DFT results

Q: What does r²SCAN+D3(BJ)-ATM give for a neutral vacancy on the Rb sublattice (V_{Rb}) in rubidium beryllium arsenide (RbBe₄As₃) (P4/mmm, tetragonal) (supercell size: 32 atoms, reference: pure elements)?
A: The E_form is 2.36 eV.